DFT results

* Pt5Ni2 (I4/mmm): MACE-MPA-0 (machine-learned potential) atomic volume 14.5 A^3/atom
* Al5Cd (Pmma): PBEsol atomic volume 17.5 A^3/atom
* C14H18Ag2Cl4N2 (C2/m), +3% isotropic strain within the (001) plane: HSE06+D3 atomic volume 12.1 A^3/atom
* stannite-type Cu2CdGeTe4: SOGGA atomic volume 27.6 A^3/atom
* Fr3RbCu4 (Pmmm), -1% isotropic strain within the (001) plane: r2SCAN0 atomic volume 41.6 A^3/atom
* HfPdCu (I4mm): r2SCAN+rVV10 atomic volume 15.7 A^3/atom
* Ta3MoSe8 (Imm2), +1% [100] uniaxial strain: rev-vdW-DF2 atomic volume 21.9 A^3/atom
* B13P2 (R-3m): PBEsol atomic volume 8.9 A^3/atom
* Cu2In2SnSb (R3m): PBEsol atomic volume 21.3 A^3/atom
* Cs2NaRuC6N6 (Fm-3m): r²SCAN atomic volume 21.7 A^3/atom
* Cu2FeAlO4 (P-3m1): r²SCAN atomic volume 10.1 A^3/atom
* CdMg2ZnS4 (P3m1), 20% unlike-species pairs, P3m1 ordering: PBEsol atomic volume 22.2 A^3/atom
* WPd4Ag (Pmmm): r²SCAN atomic volume 15.3 A^3/atom
* lanthanum arsenate (LaAsO4) (I41/amd), -2% isotropic strain within the (001) plane: PBEsol atomic volume 14.6 A^3/atom
* monoclinic copper germanium sulfide (Cc): r²SCAN atomic volume 18.3 A^3/atom
* Sr4Sn3Si (Pmm2), +1.5% [001] uniaxial strain: MACE-MPA-0 (machine-learned potential) atomic volume 33.4 A^3/atom